In$_2$GaP$_3$ in Cm, No. 8 / GGA-PBE / formation energy: -0.28 eV per atom
AuSb, 2D form / PBE+D3(BJ) (remark: doubtful: it includes the strain energy of another functional's geometry) / formation energy: 0.56 eV per atom